hexagonal La2O3 (P-3m1), F on O's site next to a vacancy of O, charge -3, spin 1, on the O site with 6 La at a mean 2.73 Å and the O site with 4 La at a mean 2.39 Å, about C1 symmetry, nucleus: La with 5 O at 2.35 to 3.01 Å and 1 F at 2.91 Å, with the most spin by DD-PBE0 on HSE06 geometries (remark: the ground state is unsure) → Voronoi spin population of the atom 0.357 electrons
zinc-blende gallium(III) phosphide, $\mathrm{Ti_{Ga}}$ defect, charge 0, spin 1/2, about D2 symmetry, nucleus: P with 3 Ga at 2.35 to 2.37 Å and 1 Ti at 2.42 Å, 2.42 Å from the atom with the most spin, mean of 4 alike by PBEsol on HSE06 geometries (remark: another electronic state than HSE06's) → Voronoi spin population of the atom 0.008 electrons
zinc-blende SiGe, $\mathrm{P_{Ge}}$–$\mathrm{O_{i}}$, an ordered alloy, charge 0, spin 1/2, about Cs symmetry, nucleus: P with 1 O at 1.59 Å and 3 Si at 2.31 to 2.32 Å, part of the defect and with the most spin by DFT-HSE06 (remark: this charge is never the stable one; probably depends on the cell's size; sensitive to the k-mesh) → Voronoi spin population of the atom 0.116 electrons, PAW-sphere s spin population of the atom 0.016 electrons, p contribution to the site's PAW-sphere spin magnetisation 0.028 electrons, d-orbital spin population in the atom's PAW sphere 0.012 electrons
ferroelectric orthorhombic hafnia, $\mathrm{Zr_{Hf}}$–$\mathrm{Zr_{Hf}}$, charge -1, spin 1/2, about C1 symmetry, nucleus: Hf with 7 O at 2.05 to 2.21 Å, 3.4 Å from the atom with the most spin by r2SCAN on HSE06 geometries (remark: the electron may be partly the host's own) → Voronoi spin population of the atom 0.029 electrons
β-Ga2O3 (C2/m), Ag on Ga's site, charge -1, spin 1/2, on the Ga site with 6 O at a mean 2.00 Å, about C1 symmetry, nucleus: Ag with 6 O at 2.08 to 2.41 Å, part of the defect and with the most spin by DD-PBE0 on HSE06 geometries → Voronoi spin population of the atom 0.566 electrons
HZO (Pc), $\mathrm{N_{O}}$–$\mathrm{W_{Hf}}$, polar orthorhombic phase, Hf and Zr in alternate (001) planes, charge 0, spin 1/2, on the O site with 2 Hf and 1 Zr at a mean 2.11 Å, about C1 symmetry, nucleus: Zr with 7 O at 2.04 to 2.28 Å, 3.4 Å from the atom with the most spin by PBEsol on HSE06 geometries → Voronoi spin population of the atom 0.013 electrons
4H-SiC (P63mc), Ge on Si's site next to vanadium (V, which isn't a vacancy) on Si's site, 4H polytype, charge 0, spin 1/2, on the hexagonal site of Si and the quasi-cubic site of Si, about Cs symmetry, nucleus: Si with 4 C at 1.86 to 1.90 Å, 3.15 Å from the atom with the most spin, mean of 2 alike by DD-PBE0 on HSE06 geometries → Voronoi spin population of the atom 0.008 electrons
bixbyite yttria, $\mathrm{Ge_{Y}}$–$\mathrm{Ge_{Y}}$, charge +1, spin 1/2, on the Y site with 6 O at a mean 2.28 Å and the Y site with 6 O at a mean 2.28 Å, about C1 symmetry, nucleus: Y with 6 O at 2.22 to 2.48 Å, 3.69 Å from the atom with the most spin by PBEsol on HSE06 geometries (remark: this charge is never the stable one) → Voronoi spin population of the atom 0.009 electrons
zinc-blende indium(III) phosphide, $\mathrm{Si_{In}}$–$\mathrm{V_{In}}$, charge -1, spin 1/2, about C1 symmetry, nucleus: In with 4 P at 2.54 to 2.61 Å, 2.55 Å from the atom with the most spin by DFT-HSE06 → Voronoi spin population of the atom 0.005 electrons, PAW-sphere s spin population of the atom -0.004 electrons, p contribution to the site's PAW-sphere spin magnetisation -0.004 electrons, d-orbital spin population in the atom's PAW sphere 0.009 electrons
cubic diamond (carbon), $\mathrm{Be_{C}}$–$\mathrm{V_{C}}$, charge +1, spin 1/2, about Cs symmetry, nucleus: C with 4 C at 1.53 to 1.56 Å, 5.97 Å from the atom with the most spin, mean of 2 alike by r2SCAN on HSE06 geometries (remark: may not be the lowest state of this charge) → Voronoi spin population of the atom 0.019 electrons
m-zirconium dioxide, $\mathrm{Si_{Zr}}$–$\mathrm{Si_{Zr}}$, charge -1, spin 1/2, about C1 symmetry, nucleus: Zr with 7 O at 2.02 to 2.29 Å, 3.26 Å from the atom with the most spin by PBEsol on HSE06 geometries (remark: this charge is never the stable one) → Voronoi spin population of the atom 0.107 electrons
α-aluminum oxide (R$\bar{3}$c), $\mathrm{Ca_{Al}}$–$\mathrm{V_{O}}$, charge 0, spin 1/2, about C1 symmetry, nucleus: Al with 5 O at 1.83 to 1.96 Å, with the most spin by PBEsol on HSE06 geometries → Voronoi spin population of the atom 0.256 electrons